First-principles data

| crystal | system | functional | remark | FS segregation energy with the solute in its most stable site on either fracture surface, interstitial site in bulk Ru as zero (negative = bound) [eV] |
|---|---|---|---|---|
| hcp Ru (10-11)[1-210] symmetric tilt grain boundary containing N | solute concentration at the boundary of 1 atom/0.66 nm² | r²SCAN | not checked against measurements | -2.98 |